Computed values

r2SCAN+rVV10//rev-vdW-DF2 run on H2 on Br-precovered Mo(110) (3.6 Br/nm²), surface cell area 1.12 nm² (remark: the same calculation in rev-vdW-DF2 missed its lab check on clean surfaces) finished: ΔE_ads (negative for stable adsorption) = -0.44 eV
optB88-vdW//rev-vdW-DF2 run on adsorbed AlClI2 on Al-terminated θ-CuAl2(001) (remark: the same calculation in rev-vdW-DF2 missed its lab check) finished: ΔE_ads (negative for stable adsorption) = -2.21 eV, E_f (vs. Al(s), HCl(g), HI(g), H2(g)) = -5.26 eV
rev-vdW-DF2//r2SCAN+rVV10 run on SiH2(NEt2)2 adsorbed on α-quartz SiO2(0001) with 9.7 geminal silanols per nm², molecular adsorption, coverage 0.70 nm⁻² (remark: the same calculation in r2SCAN+rVV10 missed its lab check) finished: binding energy to the surface (negative if bound) = -0.72 eV
optB88-vdW//rev-vdW-DF2 run on adsorbed CH3CH(CH3)CH(CH3)CH3 on the Ru/Si-terminated (110) surface of CsCl-type RuSi (remark: the same calculation in rev-vdW-DF2 missed its lab check) finished: ΔE_ads (negative for stable adsorption) = -0.70 eV, formation energy with CH4(g) and H2(g) as reference states = 2.47 eV
RPBE-D3//r2SCAN+rVV10 run on TaCl5 adsorbed on Si0.5Ge0.5(100)-(2×1), with one Cl on each dimer atom, coverage 0.82 per nm², intact (remark: not checked against measurements; one random arrangement of the alloy) finished: binding energy to the surface (negative if bound) = -0.25 eV
RPA@PBEsol//r2SCAN+rVV10 run on AlCl3 on Si(111) whose top Si atoms each carry one H, molecular adsorption, coverage 0.87 nm⁻² (remark: not checked against measurements; counts from the monomer, though the vapour can be largely dimers) finished: binding energy to the surface (negative if bound) = -0.50 eV
RPBE-D3//r2SCAN+rVV10 run on BuOH adsorbed on amorphous Al2O3 with 7.2 OH per nm², coverage 0.90 per nm², intact (remark: not checked against measurements; one small patch, and a learned potential made the glass; the surface is metastable, as it has a lower form) finished: binding energy to the surface (negative if bound) = -1.18 eV
ωB97M-V//r2SCAN+rVV10 run on HF on fluorinated rutile TiO2(110) (5.2 terminal F and 5.2 bridging F per nm²), molecular adsorption, coverage 0.87 nm⁻² (remark: not checked against measurements; depends on the slab's thickness; the surface is metastable, as it has a lower form) finished: binding energy to the surface (negative if bound) = -0.25 eV
rev-vdW-DF2 run on CH3NCH2 adsorbed on Ni(111) (remark: this method missed its lab check) finished: ΔE_ads (negative for stable adsorption) = -1.33 eV, reaction energy to form it from the gases CH4, NH3 and H2 = 1.77 eV
vdW-DF2 run on iPrOH adsorbed on bare CoSi2(111), ending in a Si-Co-Si trilayer, molecular adsorption, coverage 0.91 nm⁻² (remark: not checked against measurements) finished: binding energy to the surface (negative if bound) = -0.42 eV
ωB97M-V//r2SCAN+rVV10 run on H2O adsorbed on bare wurtzite ZnO(10-10), coverage 0.75 per nm², intact finished: binding energy to the surface (negative if bound) = -1.22 eV
RPBE//rev-vdW-DF2 run on CpH adsorbed on N-terminated ε-TaN(10-11) (remark: the same calculation in rev-vdW-DF2 missed its lab check) finished: ΔE_ads (negative for stable adsorption) = -1.21 eV, formation energy with CH4(g) and H2(g) as reference states = 5.29 eV